First-principles data

Br/Ge(100)-(2×1) with Br-Ge-Ge-Br dimers, etch step (*Ge)GeBr3 + HCl(g) → *GeH + GeBr3Cl(g) (HCl breaking the last Ge-Ge back bond; once the site has reacted with 2 Br2), 1.28 nm² cell by r2SCAN+rVV10 (remark: includes the strain of a crowded layer; other bonds change too; the saddle covers only a later part of the step) → dipole change Δμ per cell along the outward surface normal (TS minus starting surface) 0.14 e Å, transition-state Hirshfeld charge of the reacting chlorine atom -0.12 e, transition-state Hirshfeld charge of the reacting hydrogen atom -0.01 e
amorphous SiO2 carrying 2.1 O-bound trimethylsilyl groups and 2.1 OH on each square nanometer, etch step (*O)3Si(OSi(CH3)3) + HF(g) + NH3(g) → (*O)2SiF(OSi(CH3)3) + *OH + NH3(g) (HF breaking the Si-O back bond, with NH3 as the proton's relay), at the Si that starts bonded to O at 1.59, O at 1.61, O at 1.65 and O at 1.65 Å, whose 1.61 Å bond breaks, 1.45 nm² cell by r2SCAN+rVV10 (remark: one patch of a glass that a learned potential made; one site of one small amorphous model) → Δμ per cell along the outward normal (final minus initial surface, any gaseous product removed) 0.10 e Å
Cl-terminated Si0.5Ge0.5(100)-(2×1) with one Cl per dimer atom, etch step (*Si)GeCl3 → *SiCl + GeCl2(g) (GeCl2 leaving; once the site has reacted with 2 Cl2), at the Ge that starts bonded to Cl at 2.18, Cl at 2.18, Cl at 2.20, Cl at 2.77 and Si at 2.53 Å, whose 2.18 Å bond breaks, whose 2.53 Å bond breaks, 1.22 nm² cell by r2SCAN+rVV10 (remark: includes the strain of a crowded layer; one random arrangement of the alloy) → dipole change Δμ per cell along the outward surface normal (TS minus starting surface) 0.12 e Å, transition-state Hirshfeld charge of the reacting silicon atom 0.05 e, transition-state Hirshfeld charge of the reacting germanium atom 0.26 e, transition-state Hirshfeld charge of the reacting chlorine atom -0.12 e
Si(111)-(2×2) with adatoms, clean, reaction Si3H8(g) → Si2H5* + SiH3* (dissociative adsorption; Si2H5 goes to the Si adatom and SiH3 to the Si rest atom) at an adatom and the nearest rest atom (bare Si and bare Si), 1.54 nm² cell by r2SCAN+rVV10 → outward dipole change Δμ per cell (TS − initial surface) 0.14 e Å, change in the cell's outward dipole with the products adsorbed, from the surface before the step 0.13 e Å
GaN(10-10) with all outermost Ga and N atoms singly capped by F and H respectively, etch step *GaF + *NH + HF(g) + H2O(g) → *GaF-F + *NH-H + H2O(g) (HF splitting its H-F bond over GaF and NH, with H2O as the proton's relay), 0.99 nm² cell by r2SCAN+rVV10 → Δμ per cell along the outward normal (final minus initial surface, any gaseous product removed) -0.15 e Å